r2SCAN meta-GGA predicts that γ-Ag₃SI has an energy above hull of 31 meV/atom, a cohesive energy of 2.73 eV/atom, a density of 6.78 g/cm³ and a formation energy with spin-orbit coupling of -0.162 eV/atom. In the lab, Ag3SI (β, Pm-3m) shows a density of 6.86 g/cm³ (single crystal, measured density).

r2SCAN meta-GGA predicts that triclinic KNaS₂O₇ in P1̄ has an energy above hull of 0.0 meV/atom, a cohesive energy of 4.30 eV/atom and a density of 2.59 g/cm³.